Computed values

* NbGe2 (P3212), Bi substituting for Ge, 1 in 18: TM (remark: doubtful: it includes the strain energy of another functional's geometry) substitutional energy 1.94 eV
* Sr-Ca-Mg compound SrCa₄Mg (P4/mmm): MGGAC average DOS within approximately ±0.2 eV of the Fermi level 0.711 states/eV per atom
* C15 LuRh₂ (Fd3̄m): r²SCAN+SOC average DOS within approximately ±0.4 eV of the Fermi level 0.679 states/eV per atom
* silver aluminium telluride (AgAlTe₂) (I4̄2d): DD-RSH-CAM theoretical width of the largest electronic gap close to E_F 2.295 eV, theoretical occupied-unoccupied gap 2.295 eV; vs experiment: band gap = 2.27 eV (chalcopyrite, 300 K)
* stannite CZGSe (I4̄2m), Ti_Cu center, 1/8 substitution: DFT (r2SCAN) cell parameter a 5.631 Å, lattice parameter c 11.30 Å, average distance from the dopant site to its 4 nearest neighbors 2.514 Å, volumetric strain based on volume per atom 2.757 %
* hafnium titanium vanadium nitride (Hf₂Ti₂VN₅) (R3̄m): DFT (r2SCAN) cell parameter a 3.072 Å, lattice parameter c 37.36 Å
* AlAsSiS (P3m1), two-dimensional (2D) nanosheet, 2-layer-thick film: DFT (LDA) (remark: doubtful) CBM depth below vacuum 4.77 eV
* Sn₂PtS₅Se, neutral V_Sn center (next to 6 S) in a sheet, supercell of 27 atoms: DFT (PBEsol) (remark: doubtful) E_vac − E_VBM 5.35 eV
* europium hafnate pyrochlore, neutral V_O center (next to 2 Hf), pure-element reservoirs, 44-atom supercell: DFT (r2SCAN) (remark: doubtful: it includes the strain energy of another functional's geometry) formation enthalpy 2.91 eV
* PdTl2Cl6 (Fm-3m): rev-vdW-DF2 (remark: doubtful) direction-averaged hole mass m_h (harmonic mean) 1.829 m_e
* Mg-Cu compound MgCu₅ (C2/m), (100)-oriented surface, 11.6 Å thick film: WC average DOS within approximately ±0.2 eV of the Fermi level 0.351 states/eV per atom
* Cs4AuH3 (Pmmm), Zn substituting for Au, 1 in 4: DFT (r2SCAN) cell parameter a 4.365 Å, lattice parameter b 6.580 Å, lattice parameter c 10.13 Å, average distance from the dopant site to its 6 nearest neighbors 3.261 Å, volumetric strain based on volume per atom -2.703 %
* ZnGeH₆ (R3̄), Cu_Zn center, 1/4 substitution: DFT (r2SCAN) cell parameter a 4.708 Å, lattice parameter c 11.70 Å, average distance from the dopant site to its 6 nearest neighbors 1.649 Å, volumetric strain based on volume per atom -7.076 %
* Sc4FeCoSi2Ge2 (Cm): SevenNet-0 (machine-learned potential) E_f -0.85 eV/atom
* Cu₂ZnCdGa₂S₆ (P1): hybrid DFT (HSE06) ρ_calc 4.373 g cm⁻³, mean NN distance 2.305 Å, cell parameter a 6.664 Å, lattice parameter b 6.664 Å, lattice parameter c 6.686 Å, average distance d_avg from Cd to the 4 nearest atoms 2.527 Å
* InAl₂BP₄ (R3m), Ga_Al center (site 1 of 2), 1/8 substitution: hybrid DFT (HSE06) theoretical width of the largest electronic gap close to E_F 0.881 eV, theoretical occupied-unoccupied gap 0.881 eV